First-principles data

crystal, symmetry, case, functional, remark, result
TiZrSe4, I-4m2, +3% (001) biaxial strain, GFN1-xTB (tight binding), -, electronic DOS in a window of about ±0.2 eV centered on the Fermi energy 0.566 states/eV per atom; strain energy Es 22.70 meV per atom; mean biaxial stress (tension positive) 4.775 GPa
Ti2CN, P4/mmm, -, DFT (r2SCAN), -, electronic DOS in a window of about ±0.2 eV centered on the Fermi energy 0.305 states/eV per atom; average band velocity magnitude at EF 6.258 10⁵ m/s
HfTi2PbS6, P4/mmm, -, DFT-PBE, doubtful, electronic DOS in a window of about ±0.2 eV centered on the Fermi energy 0.609 states/eV per atom
L12 Pb3La, Pm-3m, -1% (001) biaxial strain, DFT (LDA), -, electronic DOS in a window of about ±0.2 eV centered on the Fermi energy 0.652 states/eV per atom; strain energy Es 1.159 meV per atom; mean biaxial stress (tension positive) -0.599 GPa
Mn6ZnGaC2, P4/mmm, -, SCAN, -, electronic DOS in a window of about ±0.2 eV centered on the Fermi energy 0.618 states/eV per atom; spin polarization P close to the Fermi level -15.59 %; maximum local spin moment 3.038 Bohr magnetons
Pd3Co3Si2Ge, Pm, +4.5% shear strain between [001] and [010], optB88-vdW, -, electronic DOS in a window of about ±0.2 eV centered on the Fermi energy 0.800 states/eV per atom; spin polarization P close to the Fermi level -42.21 %; maximum local spin moment 0.965 Bohr magnetons
Ru2MoZrN2, P4mm, -, DFT (LDA), -, electronic DOS in a window of about ±0.2 eV centered on the Fermi energy 0.773 states/eV per atom
Nb2TiN3, P-3m1, -, DFT (r2SCAN), -, electronic DOS in a window of about ±0.2 eV centered on the Fermi energy 0.442 states/eV per atom
InTi2C MAX phase, -, at 6 GPa, DFT-PBEsol, -, electronic DOS in a window of about ±0.2 eV centered on the Fermi energy 0.299 states/eV per atom
RhRu2YSi2, Cmmm, under +3.38% shear between [100] and [001], DFT (LDA), -, electronic DOS in a window of about ±0.2 eV centered on the Fermi energy 0.662 states/eV per atom
ZrSeTe, -, "free-standing 2D crystal, with the lattice vectors of MoSeTe", DFT (r2SCAN), -, electronic DOS in a window of about ±0.2 eV centered on the Fermi energy 0.823 states/eV per atom
Zr2Hf2Si3Ge, Pm, -, SCAN, -, electronic DOS in a window of about ±0.2 eV centered on the Fermi energy 0.245 states/eV per atom
In6ZrHf, I4mm, -, DFT-PBE, -, electronic DOS in a window of about ±0.2 eV centered on the Fermi energy 0.278 states/eV per atom
Ti2GaAl, P4/mmm, -, DFT (r2SCAN), -, electronic DOS in a window of about ±0.2 eV centered on the Fermi energy 0.707 states/eV per atom
RuTiHfN3, P3m1, -, PW91, -, electronic DOS in a window of about ±0.2 eV centered on the Fermi energy 0.454 states/eV per atom
TiSeTe, -, sheet, DFT-PBE, -, electronic DOS in a window of about ±0.2 eV centered on the Fermi energy 0.428 states/eV per atom; average two-dimensional elastic modulus E2D 47.40 N/m